Computed values

bixbyite indium oxide (space group Ia$\bar{3}$, no. 206), F dopant on an O site adjacent to an In-site vacancy (FO–VIn), charge -1, spin 1/2, on the In site with 6 O at a mean 2.19 Å, about C1 symmetry, nucleus: O with 3 In at 2.17 to 2.28 Å, with the most spin by DFT-HSE06 (remark: this charge is never the stable one) → isotropic hyperfine parameter a for ¹⁷O -51.5 MHz, ¹⁷O dipolar hyperfine coupling T (A∥ = a$_{iso}$ + 2T) -132 MHz, ¹⁷O quadrupole coupling constant -13.5 MHz, quadrupole asymmetry parameter 0.08, ∫(ρ↑ − ρ↓) dV over the atom's Voronoi cell 0.904 electrons, s-projected spin magnetization within the atom's PAW sphere 0.013 electrons
rutile titanium dioxide (space group P4$_{2}$/mnm, no. 136), W dopant on a Ti site (WTi), charge +1, spin 1/2, about D2h symmetry, nucleus: O with 2 Ti at 1.96 to 2.00 Å and 1 W at 1.98 Å, 1.98 Å from the atom with the most spin, mean of 4 alike by r²SCAN on HSE06 geometries (remark: in a test radical the isotropic part was over 25% off the all-electron value) → isotropic hyperfine parameter a for ¹⁷O -0.55 MHz, ¹⁷O dipolar hyperfine coupling T (A∥ = a$_{iso}$ + 2T) -5.04 MHz
monoclinic hafnium oxide, Fe dopant on a Hf site (FeHf), charge -1, spin 5/2, about C1 symmetry, nucleus: O with 3 Hf at 2.11 to 2.19 Å and 1 Fe at 2.30 Å, 2.3 Å from the atom with the most spin by PBEsol on HSE06 geometries → isotropic hyperfine parameter a for ¹⁷O -7.20 MHz, ¹⁷O dipolar hyperfine coupling T (A∥ = a$_{iso}$ + 2T) -1.93 MHz, ¹⁷O quadrupole coupling constant -1.21 MHz, ∫(ρ↑ − ρ↓) dV over the atom's Voronoi cell 0.057 electrons
α-alumina, Ge dopant on an Al site (GeAl), charge -2, spin 1/2, about C3 symmetry, nucleus: O with 4 Al at 1.87 to 1.99 Å, 2.86 Å from the atom with the most spin, mean of 3 alike by DFT-HSE06 (remark: this charge is never the stable one) → isotropic hyperfine parameter a for ¹⁷O -55.9 MHz, ¹⁷O dipolar hyperfine coupling T (A∥ = a$_{iso}$ + 2T) -5.44 MHz, ¹⁷O quadrupole coupling constant 2.44 MHz, quadrupole asymmetry parameter 0.38, ∫(ρ↑ − ρ↓) dV over the atom's Voronoi cell 0.052 electrons, s-projected spin magnetization within the atom's PAW sphere 0.006 electrons
2H-aluminum nitride, O dopant on a N site adjacent to a H interstitial (O$_{N}$–H$_{i}$), charge +1, spin 1/2, about Cs symmetry, nucleus: O with 4 Al at 1.93 to 1.98 Å, part of the defect, 2.32 Å from the atom with the most spin by DFT-HSE06 (remark: this charge is never the stable one) → isotropic hyperfine parameter a for ¹⁷O -16.0 MHz, ¹⁷O dipolar hyperfine coupling T (A∥ = a$_{iso}$ + 2T) -4.52 MHz, ¹⁷O quadrupole coupling constant 0.30 MHz, quadrupole asymmetry parameter 0.18, ∫(ρ↑ − ρ↓) dV over the atom's Voronoi cell 0.025 electrons, s-projected spin magnetization within the atom's PAW sphere 0.002 electrons
HZO (space group Pc, no. 7), O self-interstitial (O$_{i}$), polar orthorhombic phase, Hf and Zr in alternate (001) planes, charge +1, spin 1/2, about C1 symmetry, nucleus: O with 2 Zr at 2.13 to 2.32 Å and 2 Hf at 2.15 to 2.23 Å, 2.57 Å from the atom with the most spin by PBEsol on HSE06 geometries (remark: this charge is never the stable one) → isotropic hyperfine parameter a for ¹⁷O -3.30 MHz, ¹⁷O dipolar hyperfine coupling T (A∥ = a$_{iso}$ + 2T) -3.37 MHz, ¹⁷O quadrupole coupling constant -1.09 MHz, ∫(ρ↑ − ρ↓) dV over the atom's Voronoi cell 0.019 electrons
wurtzite ZnO (space group P63mc), vacancy of O, charge +1, spin 1/2, about C3v symmetry, nucleus: O with 4 Zn at 1.97 Å, 4.9 Å from the atom with the most spin, mean of 6 alike by DD-PBE0 on HSE06 geometries (remark: this charge is never the stable one) → isotropic hyperfine parameter a for ¹⁷O -1.33 MHz, ¹⁷O dipolar hyperfine coupling T (A∥ = a$_{iso}$ + 2T) -0.23 MHz, ¹⁷O quadrupole coupling constant 0.03 MHz, ∫(ρ↑ − ρ↓) dV over the atom's Voronoi cell 0.002 electrons
α-quartz SiO2 (space group P3221), Sn on Si's site, charge -1, spin 1/2, about C1 symmetry, nucleus: O with 1 Si at 1.58 Å and 1 Sn at 1.98 Å, 1.98 Å from the atom with the most spin by r²SCAN on HSE06 geometries (remark: a lower, rearranged state exists; in a test radical the isotropic part was over 25% off the all-electron value) → isotropic hyperfine parameter a for ¹⁷O -46.3 MHz, ¹⁷O dipolar hyperfine coupling T (A∥ = a$_{iso}$ + 2T) -6.23 MHz
IGZO (space group P2/m, no. 10), Al dopant on a Ga site adjacent to a Zn-site vacancy (AlGa–VZn), Ga and Zn ordered in rows, charge -1, spin 1/2, about C1 symmetry, nucleus: O with 3 In at 2.09 to 2.10 Å, 3.07 Å from the atom with the most spin by r²SCAN on HSE06 geometries (remark: this charge is never the stable one; in a test radical the isotropic part was over 25% off the all-electron value) → isotropic hyperfine parameter a for ¹⁷O -15.7 MHz, ¹⁷O dipolar hyperfine coupling T (A∥ = a$_{iso}$ + 2T) -12.2 MHz
hexagonal lanthanum oxide (space group P$\bar{3}$m1, no. 164), H interstitial adjacent to a H interstitial (H$_{i}$–H$_{i}$), charge -1, spin 1/2, about C2 symmetry, nucleus: O with 4 La at 2.36 to 2.45 Å and 1 H at 2.46 Å, 2.46 Å from the atom with the most spin, mean of 2 alike by DFT-HSE06 (remark: this charge is never the stable one) → isotropic hyperfine parameter a for ¹⁷O -12.1 MHz, ¹⁷O dipolar hyperfine coupling T (A∥ = a$_{iso}$ + 2T) -9.63 MHz, ¹⁷O quadrupole coupling constant -0.55 MHz, quadrupole asymmetry parameter 0.55, ∫(ρ↑ − ρ↓) dV over the atom's Voronoi cell 0.053 electrons, s-projected spin magnetization within the atom's PAW sphere 0.002 electrons
monoclinic ZrO2 (space group P21/c), Cl on O's site next to a vacancy of O, charge -2, spin 1/2, on the O site with 4 Zr at a mean 2.21 Å and the O site with 3 Zr at a mean 2.09 Å, about C1 symmetry, nucleus: O with 4 Zr at 2.14 to 2.30 Å, 2.3 Å from the atom with the most spin by r²SCAN on HSE06 geometries (remark: in a test radical the isotropic part was over 25% off the all-electron value) → isotropic hyperfine parameter a for ¹⁷O -5.30 MHz, ¹⁷O dipolar hyperfine coupling T (A∥ = a$_{iso}$ + 2T) -2.70 MHz
hafnon (hafnium silicate), Hf-site vacancy (VHf), charge -3, spin 1/2, about Cs symmetry, nucleus: O with 1 Si at 1.69 Å and 1 Hf at 2.35 Å, with the most spin by PBEsol on HSE06 geometries (remark: this charge is never the stable one) → isotropic hyperfine parameter a for ¹⁷O -15.6 MHz, ¹⁷O dipolar hyperfine coupling T (A∥ = a$_{iso}$ + 2T) -85.4 MHz, ¹⁷O quadrupole coupling constant -8.59 MHz, ∫(ρ↑ − ρ↓) dV over the atom's Voronoi cell 0.589 electrons
tetragonal strontium titanate, Ti-site vacancy (VTi), charge -3, spin 1/2, about C1 symmetry, nucleus: O with 2 Ti at 1.97 to 2.07 Å and 3 Sr at 2.70 to 2.80 Å, 2.33 Å from the atom with the most spin by DFT-HSE06 (remark: this charge is never the stable one; some of the distortion may be the host's own) → isotropic hyperfine parameter a for ¹⁷O -49.3 MHz, ¹⁷O dipolar hyperfine coupling T (A∥ = a$_{iso}$ + 2T) -44.1 MHz, ¹⁷O quadrupole coupling constant -4.10 MHz, quadrupole asymmetry parameter 0.45, ∫(ρ↑ − ρ↓) dV over the atom's Voronoi cell 0.271 electrons, s-projected spin magnetization within the atom's PAW sphere 0.008 electrons
beta-gallium oxide, Ga-site vacancy (VGa), charge +2, spin 3/2, on the Ga site with 4 O at a mean 1.84 Å, about C1 symmetry, nucleus: O with 1 O at 1.31 Å, 6.47 Å from the atom with the most spin by r²SCAN on HSE06 geometries (remark: a lower, rearranged state exists; the state is in doubt; the ground state is unsure; in a test radical the isotropic part was over 25% off the all-electron value) → isotropic hyperfine parameter a for ¹⁷O -28.3 MHz, ¹⁷O dipolar hyperfine coupling T (A∥ = a$_{iso}$ + 2T) -33.7 MHz
rutile tin dioxide, Sn-site vacancy (VSn), charge -1, spin 1/2, about C1 symmetry, nucleus: O with 1 O at 1.31 Å and 2 Sn at 2.25 to 2.26 Å, 1.31 Å from the atom with the most spin by DFT-HSE06 (remark: the state is in doubt) → isotropic hyperfine parameter a for ¹⁷O -39.8 MHz, ¹⁷O dipolar hyperfine coupling T (A∥ = a$_{iso}$ + 2T) -61.7 MHz, ¹⁷O quadrupole coupling constant -13.7 MHz, quadrupole asymmetry parameter 0.40, ∫(ρ↑ − ρ↓) dV over the atom's Voronoi cell 0.342 electrons, s-projected spin magnetization within the atom's PAW sphere 0.007 electrons
periclase (magnesium oxide), Mg-site vacancy adjacent to a H interstitial (V$_{Mg}$–H$_{i}$), charge 0, spin 1/2, about C4v symmetry, nucleus: O with 5 Mg at 2.02 to 2.06 Å, 3.05 Å from the atom with the most spin, mean of 4 alike by PBEsol on HSE06 geometries (remark: HSE06, which gave the structure, may spread the hole too far) → isotropic hyperfine parameter a for ¹⁷O -1.51 MHz, ¹⁷O dipolar hyperfine coupling T (A∥ = a$_{iso}$ + 2T) -7.01 MHz, ¹⁷O quadrupole coupling constant 0.88 MHz, ∫(ρ↑ − ρ↓) dV over the atom's Voronoi cell 0.045 electrons